Computed values

AlGaIn2Se4 (C2, no. 5), +1.5% biaxial strain in the (001) plane; PBEsol; strain energy Es: 1.768 meV per atom; direction-averaged in-plane stress σip (positive for tension): 0.688 GPa
Al5N6Sc (P-4m2, no. 115), -0.8% biaxial strain in the (110) plane; MS1; strain energy Es: 1.288 meV per atom; direction-averaged in-plane stress σip (positive for tension): -2.077 GPa
Si5Sn (P3m1, no. 156), +3% biaxial strain in the (0001) plane; PBEsol; strain energy Es: 20.86 meV per atom; direction-averaged in-plane stress σip (positive for tension): 4.869 GPa
ordered Mg0.75Hg0.25S (Cmmm, no. 65), +1.8% shear strain between [100] and [010]; PBEsol; strain energy Es: 0.775 meV per atom; shear stress σs: 0.753 GPa